DFT results

r²SCAN predicts that KNaAl2O(AsO4)2 in Pnma (at 300 K) has a lattice thermal conductivity κ_l in the c direction of 0.68 W/mK.